InAlSb$_2$ (I$\bar{4}$2d) | GGA-PBEsol | cell length a: 6.339 Å | c-axis lattice parameter: 12.66 Å
aluminum(III) oxide (11$\bar{2}$0) surface (R3m), 4.5 Å film | HSE06@PBE | theoretical E$_g$: 4.67 eV [experimental value: bulk Al2O3 (phase not stated): band gap 8.8 eV (direct)]